crystal  symmetry  system  functional  remark  E_surf [J m⁻²]
Zr5CN4(100) surface  #12  4.7 Å film  WC  doubtful: it includes the strain energy of another functional's geometry  3.1